Tl₂HgGeTe₄ in No. 121 by DFT (PBEsol) => formation enthalpy -0.17 eV atom⁻¹
BeCd₃HgS₅ in No. 1 by DFT (r2SCAN) => formation enthalpy -0.74 eV atom⁻¹
In3Al2PN3As in Pm by DFT (PBEsol) => formation enthalpy -0.22 eV atom⁻¹
V₃N₂ in No. 167 by DFT (r2SCAN) => formation enthalpy -1.15 eV atom⁻¹
Ga3Bi in P63/mmc by PET-OMat-S (machine-learned potential) => formation enthalpy 0.09 eV atom⁻¹
CdMg2O3 in Cmc21 by SCAN+rVV10 (remark: doubtful: it includes the strain energy of another functional's geometry) => formation enthalpy -2.38 eV atom⁻¹
K₃Ag₃As₂ in No. 166 by DFT (r2SCAN) => formation enthalpy -0.45 eV atom⁻¹
VNi5 in C2/m by hybrid DFT (HSE06) (remark: doubtful: it includes the strain energy of another functional's geometry) => formation enthalpy 0.01 eV atom⁻¹
TaW in No. 2 by mBEEF (remark: doubtful: it includes the strain energy of another functional's geometry) => formation enthalpy -0.06 eV atom⁻¹
Ba₂Ir₃RhGa₁₀ in No. 8 by MACE-MPA-0 (machine-learned potential) => formation enthalpy -0.52 eV atom⁻¹
SnGe₄Si in No. 8 by r²SCAN+D3(BJ) (remark: doubtful: it includes the strain energy of another functional's geometry) => formation enthalpy 0.05 eV atom⁻¹
Hg₂Zn₃S₄Se in No. 119 by DFT (r2SCAN) => formation enthalpy -0.64 eV atom⁻¹